Computed values

With r²SCAN, we obtain for the 119Sn Mössbauer spectrum of Ba3Pt2Sn7 (space group Cmmm) an average isomer shift relative to CaSnO<sub>3</sub> or SnO<sub>2</sub> of 2.25 mm/s.
Calculations on the Mössbauer signal from 119Sn nuclei in monoclinic Sn<sub>6</sub>SbAs<sub>2</sub>Te<sub>3</sub> (space group C2/m, No. 12) with r2SCAN+rVV10 yield an average isomer shift relative to CaSnO<sub>3</sub> or SnO<sub>2</sub> of 2.93 mm/s.
With r²SCAN, we obtain for the 119Sn Mössbauer spectrum of Ca3Ni6Sn5 (space group Immm) an average isomer shift relative to CaSnO<sub>3</sub> or SnO<sub>2</sub> of 1.82 mm/s.
With r²SCAN, we obtain for the Mössbauer signal from 119Sn nuclei in tetragonal Sn<sub>3</sub>Ru<sub>4</sub>Zr (space group I4/mmm, No. 139) an average isomer shift relative to CaSnO<sub>3</sub> or SnO<sub>2</sub> of 1.27 mm/s.
With r²SCAN, we obtain for the Mössbauer signal from 119Sn nuclei in tetragonal Sn<sub>2</sub>ZnMgSr (space group P4/nmm, No. 129) an average isomer shift relative to CaSnO<sub>3</sub> or SnO<sub>2</sub> of 2.01 mm/s.
Calculations on the Mössbauer signal from 119Sn nuclei in orthorhombic Sn<sub>3</sub>Pt<sub>2</sub>PdYLa<sub>2</sub> (space group Amm2, No. 38) with r²SCAN yield an average isomer shift relative to CaSnO<sub>3</sub> or SnO<sub>2</sub> of 1.82 mm/s.
With r²SCAN, we obtain for the 119Sn Mössbauer spectrum of YPd2Sn4 (space group Pnma) an average isomer shift relative to CaSnO<sub>3</sub> or SnO<sub>2</sub> of 2.22 mm/s.
Calculations on the Mössbauer signal from 119Sn nuclei in orthorhombic Sn<sub>5</sub>Pd<sub>6</sub>La<sub>3</sub> (space group Pmmn, No. 59) with r²SCAN yield an average isomer shift relative to CaSnO<sub>3</sub> or SnO<sub>2</sub> of 1.84 mm/s.